Calculations on GaIn₄AsSb₄ [R3m, rhombohedral] (pressurized to 6 GPa) with r²SCAN yield a mean atomic volume of 29 Å³/atom. With r²SCAN, we obtain for Co₃PtGe₂ [P4mm, tetragonal] a mean atomic volume of 13 Å³/atom.